niobium gold carbide Nb2AuC (R-3m) by r2SCAN+SOC => density of states within about 0.4 eV of the Fermi energy 0.496 states/eV per atom